Calculated properties

NaCl-type tin arsenide | r2SCAN+rVV10, for the best-conducting or the mean polarisation | interband onset energy (interband ε₂ = 1, best-conducting or average polarisation) 1.11 eV
Hg5O14S4 [C2] | G0W0 with the Bethe-Salpeter equation (from r2SCAN) | lowest G₀W₀-BSE excitation energy at Q = 0 3.87 eV | theoretical exciton binding energy included in the optical gap 0.71 eV
rhombohedral Sb [R-3m] | rev-vdW-DF2 | magnetization M 0.0 μB per atom
Ba6Ga2O [P21/c] | DFT (r2SCAN) | theoretical electronic band gap 0.0 eV
Ba3O5S2Sn2 [I4/mmm] | r2SCAN+rVV10 | shear modulus G 53 GPa | modulus of elasticity 133 GPa
Y2VO4(PO4) [I-4m2] | DFT (r2SCAN) | magnetization M 0.0 μB per atom
LaRh3Ga2 [P6/mmm] | DFT (r2SCAN) | magnetization M 0.0 μB per atom
B4ScTi [P6/mmm] | DFT (r2SCAN) | r2SCAN resistivity of a square wire of width 8 nm at 300 K 17.9 μΩ·cm
LaO6SbSi [P-31c] | r2SCAN, at 300 K with vibrations | mean atomic volume at T = 300 K (r²SCAN, lattice vibrations included) 12.73 Å³/atom
AlGe3Mo2 [C2] | DFT (r2SCAN) | highest magnetic moment on any atom 0.33 μ_B | spontaneous magnetization 0.09 T | magnitude of the spin polarisation of the Fermi-level density of states 11 % | energetic preference for ferromagnetism over the lowest-lying alternative ordering 5 meV per magnetic atom
MgS6Y2Zr [P21/c] | r2SCAN+rVV10 | ρ 3.84 g/cm³ | formation energy with respect to competing phases 26 meV atom⁻¹ | cohesive energy 5.58 eV/atom
MgGaTiN3 [Cc] | DFT (r2SCAN) | maximum electromechanical coupling coefficient k_t² 8.1 % | largest d33 over all crystal orientations 12.6 pC/N | maximum longitudinal piezoelectric constant e33 1.48 C/m2 | max. clamped-film piezoelectric constant e31,f 1.32 C/m2 | maximum piezoelectric voltage constant g33 90.1 mV m/N | maximum energy harvesting figure of merit e31,f²/ε 13.7 GPa